{"compound": "GaN(10-10) with each surface Ga terminated by one F and each surface N by one H", "system": "etch step *NH + HI(g) → I (on 1 Ga) + *NH-H (HI splitting its H-I bond), supercell cross-section 0.99 nm²", "method": "r2SCAN+rVV10", "new N-H bond length in the product [Å]": 1.02}